First-principles data

formula; symmetry; case; functional; calculated direct gap Eg,dir [eV]; experiment
6H-SiC; -; (10-10)-plane biaxial strain: -0.5%; HSE06; 4.139; unstrained SiC (3C, F-43m): smallest direct gap = 6.0 eV (298 K)
TiSiO4; Cmmm, #65; -; HSE06; 2.678; -